Computed values

At the HSE level, Co on Ti's site in anatase TiO2 (space group I41/amd) (charge +1, spin 1, about Cs symmetry, nucleus: O with 1 Co at 1.80 Å and 2 Ti at 2.20 to 2.40 Å, 1.8 Å from the atom with the most spin) (remark: a lower, rearranged state exists) shows a p contribution to the site's PAW-sphere spin magnetisation of 0.746 electrons.
At the HSE06 on r2SCAN geometries level, a Ga atom (bonded to 6 O; 3.01 Å from the defect) at an O vacancy holding one H (charge -1; as H on metal; the missing O was bonded to 3 Ga; nearest metals Ga at 1.9 Å, Ga at 2.0 Å, Ga at 2.2 Å, Ga at 3.0 Å and Ga at 3.2 Å) in amorphous-phase Ga2O3 (remark: such values missed their lab check; a learned potential made the glass; metals trap two of the electrons) shows a C_Q (e²qQ/h) of ⁷¹Ga of 14.4 MHz.